Simulation summary

rev-vdW-DF2 predicts that the reaction Ti(CH3CH(CH3)O)4* → Ti(CH3CH(CH3)O)3(CH3C(CH3)O)* + H* on Si-terminated C54-TiSi2(111) precovered with 2.8 CH3CH(CH3)O per nm² (slab cell with a surface area of 1.82 nm²) (remark: this method missed its lab check on clean surfaces' barriers; the surface itself rearranges; the search may have missed a lower arrangement of the layer; it binds differently on the clean surface) has an E_TS(covered) − E_TS(clean), both relative to the gas phase of 1.51 eV.

DFT (LDA) predicts that layered hexagonal Al0.75Sc0.25N alloyed with Zn and Hf (4.17% and 4.17% of the cation sublattice, respectively), flat layers imposed (stress-free, Al32Sc12Hf2Zn2N48 SQS supercell, one configuration) (remark: not checked against measurements) has an energy relative to the wurtzite phase of 52.1 meV per formula unit.

DFT (r2SCAN) predicts that the point defect V_Sb in cubic gallium(III) antimonide (lowest formation energy configuration for each q) (remark: not checked against measurements) has a charge-state +1 relaxation volume, Fermi level pinned to the valence band edge of -11.7 Å^3, a relaxation volume for q = +1, E_F at the CBM of 10.9 Å^3, a (dE_f/dε_∥)_min over orientations, (001) biaxial strain, tension positive, q = +1, E_F = E_VBM of 19 meV/%, a (dE_f/dε_∥)_max over orientations, (001) biaxial strain, tension positive, q = +1, E_F = E_VBM of 98 meV/%, a lowest slope of formation energy vs. tensile strain among defect orientations, uniaxial stress along [110], charge +1, Fermi level at the valence band maximum of -9 meV/% and a maximum strain derivative of the defect formation energy over orientations, uniaxial tension along [110], charge state +1, Fermi level at the VBM of 104 meV/%.

r²SCAN+rVV10 gives the band of the bend of CH bonded to two C and Hf (mixed with the C-C stretch of CH bonded to two C and Hf; the 2nd highest in wavenumber of 6 such; 3 modes per cell) at the reacting site after the step Si-H* + Hf(MeCp)2Me(OMe) → Si-Hf(MeCp)2(OMe)* + CH4 on H-terminated Si(100)-(2×1) (one H per dimer atom) (1.2 nm² per periodic cell) (remark: not checked against measurements; the product may have lower forms) an IR intensity per cell from the dynamic dipole normal to the surface of 0.7 km/mol.

r²SCAN ΔSCF on r²SCAN+rVV10 geometries gives an N atom (in C11H24HfN3; bonded to 2 C and Hf; N-C 1.45 Å, N-Hf 2.03 Å) of reacted HfCp(NMe2)3 (turned into C11H24HfN3 (with H from the slab, on O)) on β-Si3N4(0001) (6.0 OH/nm², 6.0 NH/nm²) (coverage = 0.67/nm2) (remark: not checked against measurements; the surface is metastable, as it has a lower form; other products may be lower) a core-level shift of N 1s, referenced to N bonded to 2 C and Hf in isolated HfCp(NMe2)3, mean of 3 such atoms of 0.05 eV, an initial-state part of the N 1s shift relative to N bonded to 2 C and Hf in gaseous HfCp(NMe2)3, a mean over 3 such atoms of 0.92 eV and a relaxation contribution to the N 1s BE shift relative to N bonded to 2 C and Hf in the free HfCp(NMe2)3 molecule, a mean over 3 such atoms of -0.87 eV.

HSE06 ΔSCF on r²SCAN+rVV10 geometries gives an N atom (in C2H9N2Si; bonded to 2 H and Si; accepting an H bond from O, donating an H bond to O) of the adsorbed product of the step O-SiH(NMe2)2* + NH3 → O-SiH(NH2)(NMe2)* + HNMe2 (earlier: SiH(NMe2)3 binds at O-H and loses NMe2 as HNMe2) on α-cristobalite SiO2(101) surface with 4.9 single silanol groups per nm² (coverage = 0.61/nm2) (remark: its lab check passed, but had no case like this; the product may have lower forms) a N 1s core-level binding energy (CLBE, from the surface's pre-adsorption vacuum level, aligned to one measured peak) of 404.83 eV.

DFT (r2SCAN) gives a Zn atom (bonded to 3 O; to 4 O without the defect; 2.55 Å from the defect) at an O vacancy (charge +2; the missing O was bonded to 1 In, 1 Ga and 1 Zn; nearest metals Ga at 2.4 Å, Zn at 2.6 Å, In at 2.6 Å, Ga at 2.8 Å and Ga at 2.9 Å) in amorphous In-Ga-Zn-O (In:Ga:Zn = 1:4:1) (remark: not checked against measurements; a learned potential made the glass; without the cell's charged background, about 0.2 eV higher per unit of positive charge; with the core hole its sign may differ) an initial-state ΔBE(Zn 1s) vs. the Zn mean in the defect-free film of 0.46 eV and an initial-state Zn 1s core-level binding energy shift relative to the same atom in the defect-free structure of 0.96 eV.

r²SCAN ΔSCF gives the Si_C-Sc_Si complex in 4H-carborundum (4H polytype, charge +3, on the Si site with 4 C at 1.88 to 1.89 Å and the C site with 4 Si at 1.89 Å, atom: Sc with 6 Si at 2.30 to 2.82 Å and 4 C at 2.36 to 2.69 Å, part of the defect) (remark: such values missed their lab check, which had only other elements) an initial-state component of the Sc 2p XPS chemical shift, referenced to scandium substituting for silicon in the -1 charge state of 2.35 eV.

r²SCAN+rVV10 predicts that the reaction N-Ta(NMe2)4* + H → N-Ta(NMe2)3(NMeCH2)* + H2 (hydrogen abstraction by a radical; following N-H* + Ta(NMe2)5 → N-Ta(NMe2)4* + HNMe2; the grafted Ta is bonded to one N of the surface) on θ-TaN(0001) capped by a complete NH layer in place of the next N plane (in-plane supercell area 0.89 nm²) (remark: not checked against measurements) has an E_a (relative to the adsorbed state) of 0.01 eV.

rev-vdW-DF2 gives the band of the antisymmetric deformation of CH3 bonded to Si (4 modes per cell) at the reacting site after the step O-H* + O-SiMe2(NMe2)* → (O)2SiMe2* + HNMe2 (earlier: SiMe2(NMe2)2 binds at O-H and loses NMe2 as HNMe2) on hydroxyl-terminated α-Al2O3(0001) (15.3 μ-OH/nm²) (1.4 nm² per periodic cell) (remark: such values missed their lab check in r2SCAN+rVV10; the product may have lower forms) a mean harmonic wavenumber weighted by IR intensity of 1397 cm-1.

r²SCAN+rVV10 gives a C atom (bonded to 3 H and N; one of 8 alike) of intact adsorbed Zr(NMe2)4 on clean Ge(100)-p(2×2) surface with asymmetric dimers (coverage = 0.78/nm2) a length of the shortest carbon–hydrogen bond of 1.09 angstrom, a longest C–H bond length of 1.10 angstrom, a C–N bond length of 1.47 angstrom and a z − z(top heavy atom of the adsorbate-free surface) of 1.4 angstrom.

RPBE//rev-vdW-DF2 predicts that the reaction SiH3N(CH3)2* → SiH2N(CH3)2* + H* on Si-terminated CoSi2(111) precovered with 1.3 iPr-amd per nm² (1.49 nm² cell, iPr-amd: N,N'-diisopropylacetamidinate) (remark: any barrier to entering the layer is left out) has an energy of the activated complex relative to the reactant in the gas phase of 2.24 eV.

harmonic transition-state theory on rev-vdW-DF2 gives the reaction SiH3CH3* → CH3* + SiH3* on Si-terminated NbSi2(10-12) precovered with 5.2 I per nm² (1.53 nm² cell) (remark: this method missed its lab check on clean surfaces' barriers; the surface itself rearranges; the layer rearranges into a higher form than its reference, and a lower one may exist; a lower path, on which other bonds change too, may exist) a log10 of the reactive sticking probability at 300 °C, assuming no blocking by the layer of -17.3.

hybrid DFT (HSE06) gives Ge on Ga's site next to interstitial O in beta-Ga2O3 in C2/m (charge 0, spin 1/2, on the Ga site with 4 O at a mean 1.84 Å, about C1 symmetry, nucleus: O with 1 Ge at 1.88 Å, 1 Ga at 1.99 Å and 1 O at 2.00 Å, part of the defect and with the most spin) (remark: this charge is never the stable one) a ¹⁷O isotropic hyperfine coupling constant of -112 MHz, an anisotropic part b of the ¹⁷O hyperfine interaction (A∥ = a_iso + 2b) of -99.0 MHz, an e²qQ/h for ¹⁷O of -9.80 MHz, an asymmetry of the EFG tensor of 0.43, a net spin within the atom's Voronoi cell of 0.610 electrons and a site-projected net spin of s character (PAW sphere) of 0.017 electrons.

r²SCAN ΔSCF on r²SCAN+rVV10 geometries gives a surface Hf atom (bonded to 6 O, and to O of the adsorbate; 1.6 Å below the adsorbate-free surface's top heavy atom) beside the adsorbed product of the step O-GaEt2* + H2O → O-GaEt(OH)* + C2H6 (earlier: GaEt3 binds at O-H and loses Et as C2H6) on hydroxylated monoclinic HfO2(-111), with 2.3 terminal OH and 2.3 bridging OH per nm² (coverage 0.76 per nm²) (remark: its lab check passed, but had no case like this; its calibration, in a metal, may not carry over; the product may have lower forms; less sure for a transition metal in a compound) a Hf 4f7/2 core-level binding energy (CLBE, from the surface's pre-adsorption vacuum level, aligned to one measured peak) of 21.48 eV.

DFT (r2SCAN) gives the 17 O atoms (those within 4 Å of the defect) at an O vacancy with one H 3.2 Å away (charge -1; as H on metal; the missing O was bonded to 1 In, 1 Ga and 1 Zn; the metals nearest to the vacant site are In at 1.7 Å, In at 2.0 Å, In at 2.3 Å, Zn at 2.3 Å and Zn at 3.7 Å) in amorphous In-Ga-Zn-O (In:Ga:Zn = 5:1:6) (remark: not checked against measurements; a learned potential made the glass; the structure isn't a minimum in HSE06; metals trap two of the electrons, and in HSE06 such forms are almost never as stable as charge +1; without the cell's charged background, about 0.2 eV higher per unit of positive charge) an average initial-state O 1s BE shift vs. the same atoms in the defect-free cell of -0.04 eV.

hybrid DFT (HSE06) gives the point defect Be_B in hexagonal boron nitride (at the measured lattice, charge 0, spin 1/2, about C2v symmetry, nucleus: N with 3 B at 1.44 to 1.47 Å, 4.45 Å from the atom with the most spin) (remark: the sign means little, as η is near 1) a quadrupolar coupling constant C_Q for nitrogen-14 of 0.34 MHz and an asymmetry of the EFG tensor of 0.92.

ωB97X-D3(BJ) gives the gas-phase protolysis Rh(C2H4)2Cp + CH3C(O)OH → Rh(CH3C(O)O)(C2H4)2 + CpH a change in entropy from reactants to products at 298 K and 1 bar of 3.7 J/(mol K) and a change in zero-point energy on reaction of -5.6 kJ mol⁻¹.

rev-vdW-DF2 gives the band of the O-H stretch of hydrogen-bonded OH bonded to Ti (the higher in wavenumber of 2 such; one mode per cell) on anatase TiO2(001) surface carrying 4.7 terminal OH groups per nm² (1.3 nm² per periodic cell) (remark: not checked against measurements; the real surface's full reconstruction is left out) an IR intensity per cell from the dynamic dipole normal to the surface of 9.9 km/mol.

r²SCAN with half a core hole predicts that an O atom (neighbours Zn at 1.98 Å (which has 4 O), Zn at 1.99 Å (4 O), Zn at 2.04 Å (4 O), In at 2.24 Å (5 O)) in amorphous InZnO_x (In/Zn = 1/1) (sample 7, generated by quenching, no defect introduced, smeared by 1 eV, energy axis anchored to the peak position measured for ZnO) (remark: not checked against measurements; a learned potential made the glass) has an O K-edge XAS peak cross-section (1st of 3 peaks) of 1.07 Mb, a X-ray absorption cross-section σ at the 2nd of 3 O K-edge peaks of 1.02 Mb and a maximum cross-section of the 3rd of 3 peaks in the O K-edge absorption spectrum of 0.47 Mb.

ωB97M-V/SMD//B3LYP-D4 predicts that OH⁻-induced Ge–Ge cleavage of Ge(GeH3)2F-GeH3 in water (cluster model for Ge) (microsolvated by 3 extra waters, 1 mol/L etchant, associative route) (remark: this method missed its lab check; ωB97M-V's barriers for Ge and SiGe are far above those from measured etch rates) has a maximum Gibbs energy rise from the reactants or any minimum to a later transition state at 25 °C of 93.8 kJ mol⁻¹, a log10(k_Eyring/s⁻¹) per bond at 25 °C with 1 mol/L etchant of -3.6 and a log_10 of the per-bond second-order Eyring rate constant (M⁻¹ s⁻¹) at 25 °C in the dilute limit of -1.9.

PBEsol ΔSCF on r²SCAN+rVV10 geometries predicts that a Cl atom (in Cl4Ta; bonded to Ta) of the adsorbed product of the step TaCl5 → TaCl4* + Cl* on bare Ru(0001) (coverage 0.99 per nm²) (remark: not checked against measurements; the product may have lower forms) has a ΔE_B(Cl 2p3/2) + Φ(adsorbate-free surface), relative to the average over 5 Cl bonded to Ta in gaseous TaCl5 of -2.30 eV.

a mean-field microkinetic model on rev-vdW-DF2 (worse than guessing on published processes) gives Rh-on-Rh(100) thermal ALD (Rh(hfac)(CO)2 → O3 → H2) (doses: 10 Pa for 2 s then 100 Pa for 10 s then 100 Pa for 10 s, with 5 s purges, hfac: hexafluoroacetylacetonate) (remark: this model missed its lab check; the model has no sink for the precursor's carbon, so any that stays limits growth; saturation is unsure, as dense layers rebuild the surface; self-limited growth; the cycles swing, perhaps falsely, and their mean is taken) a net Rh loading per cycle at T = 200 °C of 2.2 atoms/nm².

vdW-DF2 gives Pt(MeCp)Me3 adsorbed on bare Ta(110) (coverage 0.81 per nm², reacted: split into PtC8H13 (on Ta) and CH3 (on Ta), 4 Pt-C bonds opened) (remark: the same calculation in r2SCAN+rVV10 missed its lab check; other products may be lower) a reactive adsorption energy from the gas (negative if exothermic) of -3.06 eV.